* VTeSe in P2/m: DFT-LDA net magnetization 0.20 μB per atom
* LaCN2Br in P2_1/m: r²SCAN (remark: without LO-TO splitting) highest Γ-point phonon frequency 2044 cm⁻¹